Task: estimate the r2SCAN+U shifted to the HSE06 gap result for Na₂FeInO₄ [P2/m].
Answer: onset of direct absorption at 1 per μm 3.72 eV, calculated onset above band gap 0.50 eV, onset of direct absorption at 10 per μm 4.25 eV, direct absorption at 589 nm 0.00 per μm and efficiency of an ideal solar cell 0.5 μm thick by direct absorption 0.5 %

Task: estimate the r2SCAN shifted to the HSE06 gap result for La3Zn3Ge2SbO14 [P321].
Answer: onset of direct absorption at 1 per μm 5.08 eV, calculated onset above band gap 0.32 eV, onset of direct absorption at 10 per μm 6.04 eV, direct absorption at 589 nm 0.00 per μm and efficiency of an ideal solar cell 0.5 μm thick by direct absorption 0.0 %

Task: estimate the r2SCAN shifted to the HSE06 gap result for BaMoO₄ (barium molybdate(VI)) [C2/m].
Answer: onset of direct absorption at 1 per μm 5.55 eV, calculated onset above band gap 0.16 eV, onset of direct absorption at 10 per μm 5.99 eV, direct absorption at 589 nm 0.00 per μm and efficiency of an ideal solar cell 0.5 μm thick by direct absorption 0.0 %

Q: What does r2SCAN+rVV10 shifted to the HSE06 gap give for C₁₂H₂₆Br₂CaN₆O₈ [P1̄]?
A: The onset of direct absorption at 1 per μm is 5.69 eV, the calculated onset above band gap is 0.16 eV, the onset of direct absorption at 10 per μm is 6.05 eV, the direct absorption at 589 nm is 0.00 per μm and the efficiency of an ideal solar cell 0.5 μm thick by direct absorption is 0.0 %.

Task: estimate the r2SCAN shifted to the HSE06 gap result for BaMg(CO3)2 [R-3c].
Answer: onset of direct absorption at 1 per μm 7.26 eV, calculated onset above band gap 0.98 eV, onset of direct absorption at 10 per μm 7.98 eV, direct absorption at 589 nm 0.00 per μm and efficiency of an ideal solar cell 0.5 μm thick by direct absorption 0.0 %

Q: What does r2SCAN+U shifted to the HSE06 gap give for inverse spinel nickel(II) aluminate [Imma]?
A: The onset of direct absorption at 1 per μm is 5.30 eV, the calculated onset above band gap is 0.24 eV, the onset of direct absorption at 10 per μm is 5.72 eV, the direct absorption at 589 nm is 0.00 per μm and the efficiency of an ideal solar cell 0.5 μm thick by direct absorption is 0.0 %.

Q: What does r2SCAN+rVV10 shifted to the HSE06 gap give for Pb(AsF6)2 [P-4m2]?
A: The onset of direct absorption at 1 per μm is 7.92 eV, the calculated onset above band gap is 0.60 eV, the onset of direct absorption at 10 per μm is 7.97 eV, the direct absorption at 589 nm is 0.00 per μm and the efficiency of an ideal solar cell 0.5 μm thick by direct absorption is 0.0 %.

Task: estimate the r2SCAN shifted to the HSE06 gap result for K₃Ti(O₂)₂F₃ [Cmcm].
Answer: onset of direct absorption at 1 per μm 4.68 eV, calculated onset above band gap 0.08 eV, onset of direct absorption at 10 per μm 4.82 eV, direct absorption at 589 nm 0.00 per μm and efficiency of an ideal solar cell 0.5 μm thick by direct absorption 0.0 %

Q: What does r2SCAN+rVV10 shifted to the HSE06 gap give for KCuThSeS₂ [Cmcm]?
A: The onset of direct absorption at 1 per μm is 3.23 eV, the calculated onset above band gap is 0.47 eV, the onset of direct absorption at 10 per μm is 3.73 eV, the direct absorption at 589 nm is 0.00 per μm and the efficiency of an ideal solar cell 0.5 μm thick by direct absorption is 2.5 %.

Task: estimate the r2SCAN shifted to the HSE06 gap result for NaCl3 [Pnma].
Answer: onset of direct absorption at 1 per μm 4.07 eV, calculated onset above band gap 0.12 eV, onset of direct absorption at 10 per μm 4.12 eV, direct absorption at 589 nm 0.00 per μm and efficiency of an ideal solar cell 0.5 μm thick by direct absorption 0.0 %

Task: estimate the r2SCAN+U shifted to the HSE06 gap result for CeAgP₄O₁₂ [P2₁/c].
Answer: onset of direct absorption at 1 per μm 6.33 eV, calculated onset above band gap 2.02 eV, onset of direct absorption at 10 per μm 8.73 eV, direct absorption at 589 nm 0.00 per μm and efficiency of an ideal solar cell 0.5 μm thick by direct absorption 0.0 %

Q: What does r2SCAN+U shifted to the HSE06 gap give for Sr2FeO3Cl [P4/nmm]?
A: The onset of direct absorption at 1 per μm is 4.02 eV, the calculated onset above band gap is 0.13 eV, the onset of direct absorption at 10 per μm is 4.16 eV, the direct absorption at 589 nm is 0.00 per μm and the efficiency of an ideal solar cell 0.5 μm thick by direct absorption is 0.0 %.

Q: What does r2SCAN shifted to the HSE06 gap give for CsVO₃ (cesium vanadium trioxide) [Pbcm]?
A: The onset of direct absorption at 1 per μm is 4.76 eV, the calculated onset above band gap is 0.05 eV, the onset of direct absorption at 10 per μm is 4.88 eV, the direct absorption at 589 nm is 0.00 per μm and the efficiency of an ideal solar cell 0.5 μm thick by direct absorption is 0.0 %.

Task: estimate the r2SCAN+rVV10 shifted to the HSE06 gap result for MgCd₂Br₆ [C2/m].
Answer: onset of direct absorption at 1 per μm 4.49 eV, calculated onset above band gap 0.25 eV, onset of direct absorption at 10 per μm 5.18 eV, direct absorption at 589 nm 0.00 per μm and efficiency of an ideal solar cell 0.5 μm thick by direct absorption 0.0 %

Task: estimate the r2SCAN+rVV10 shifted to the HSE06 gap result for CsAlThS4 [P21/m].
Answer: onset of direct absorption at 1 per μm 3.66 eV, calculated onset above band gap 0.43 eV, onset of direct absorption at 10 per μm 4.03 eV, direct absorption at 589 nm 0.00 per μm and efficiency of an ideal solar cell 0.5 μm thick by direct absorption 0.7 %

Task: estimate the r2SCAN+rVV10 shifted to the HSE06 gap result for C13H20O3 [P-1].
Answer: onset of direct absorption at 1 per μm 5.18 eV, calculated onset above band gap 0.07 eV, onset of direct absorption at 10 per μm 6.13 eV, direct absorption at 589 nm 0.00 per μm and efficiency of an ideal solar cell 0.5 μm thick by direct absorption 0.0 %

Task: estimate the r2SCAN+U shifted to the HSE06 gap result for MnTiF₆ (manganese fluorotitanate) [R3̄].
Answer: onset of direct absorption at 1 per μm 3.94 eV, calculated onset above band gap 0.00 eV, onset of direct absorption at 10 per μm 3.99 eV, direct absorption at 589 nm 0.00 per μm and efficiency of an ideal solar cell 0.5 μm thick by direct absorption 0.1 %

Q: What does r2SCAN shifted to the HSE06 gap give for BaSbO₂F [Cmcm]?
A: The onset of direct absorption at 1 per μm is 4.90 eV, the calculated onset above band gap is 0.90 eV, the onset of direct absorption at 10 per μm is 5.21 eV, the direct absorption at 589 nm is 0.00 per μm and the efficiency of an ideal solar cell 0.5 μm thick by direct absorption is 0.0 %.

Task: estimate the r2SCAN+U shifted to the HSE06 gap result for Li₃Cr₃GeO₈ [R3̄m].
Answer: onset of direct absorption at 1 per μm 5.26 eV, calculated onset above band gap 0.27 eV, onset of direct absorption at 10 per μm 5.58 eV, direct absorption at 589 nm 0.00 per μm and efficiency of an ideal solar cell 0.5 μm thick by direct absorption 0.0 %

Task: estimate the r2SCAN+U shifted to the HSE06 gap result for ordered K₁.₅Na₀.₅FeO₄ [P3̄m1].
Answer: onset of direct absorption at 1 per μm 3.51 eV, calculated onset above band gap 0.08 eV, onset of direct absorption at 10 per μm 3.57 eV, direct absorption at 589 nm 0.00 per μm and efficiency of an ideal solar cell 0.5 μm thick by direct absorption 1.3 %

Task: estimate the r2SCAN+U shifted to the HSE06 gap result for Ba₂Co₂F₁₁ [P3₂].
Answer: onset of direct absorption at 1 per μm 4.01 eV, calculated onset above band gap 0.01 eV, onset of direct absorption at 10 per μm 4.88 eV, direct absorption at 589 nm 0.00 per μm and efficiency of an ideal solar cell 0.5 μm thick by direct absorption 0.0 %

Q: What does r2SCAN+rVV10 shifted to the HSE06 gap give for Na2SiO2(OH)2·5H2O [P21]?
A: The onset of direct absorption at 1 per μm is 7.29 eV, the calculated onset above band gap is 0.64 eV, the onset of direct absorption at 10 per μm is 8.16 eV, the direct absorption at 589 nm is 0.00 per μm and the efficiency of an ideal solar cell 0.5 μm thick by direct absorption is 0.0 %.

Q: What does r2SCAN+rVV10 shifted to the HSE06 gap give for CsK₂AsS₄ [I4̄2m]?
A: The onset of direct absorption at 1 per μm is 3.83 eV, the calculated onset above band gap is 0.52 eV, the onset of direct absorption at 10 per μm is 4.38 eV, the direct absorption at 589 nm is 0.00 per μm and the efficiency of an ideal solar cell 0.5 μm thick by direct absorption is 0.5 %.

Q: What does r2SCAN shifted to the HSE06 gap give for hafnon (hafnium(IV) silicate)?
A: The onset of direct absorption at 1 per μm is 7.63 eV, the calculated onset above band gap is 0.39 eV, the onset of direct absorption at 10 per μm is 7.65 eV, the direct absorption at 589 nm is 0.00 per μm and the efficiency of an ideal solar cell 0.5 μm thick by direct absorption is 0.0 %.